We ran B3LYP-D4/C-PCM with 12 explicit outer waters on the aqueous [Ag(C<sub>2</sub>H<sub>7</sub>NO)<sub>2</sub>]⁺ ion (T-shaped, singlet, ligand bound by 1 alcohol OH and 2 amine N, protonated at alcohol O and coordinated alcohol O; ligand, in any protonation state: ethanolamine) and found that its average Ag–N(amino) bond distance is 2.147 Å, its mean d(Ag–OH, alcohol) is 2.882 Å, its number of H-bonds donated to outer-shell waters is 5 and its number of H-bonds accepted from outer-shell waters is 3.